Computed values

[DFT (r2SCAN)] interstitial H near the interface of SiO2 on relaxed Si0.25Ge0.75(001), 0.4 Å into the Si0.25Ge0.75 from interface 1, bonded to 2 Si at charge +1, bonded to 1 Si at charge -1 (remark: one site in one model; shallow levels aren't counted; its rebonding leaves an atom further out short of a bond): lowest-energy charge state with the Fermi level at the Si0.25Ge0.75 valence band edge = 1 e, stable charge q at the Si0.25Ge0.75 conduction-band edge Fermi level position = -1 e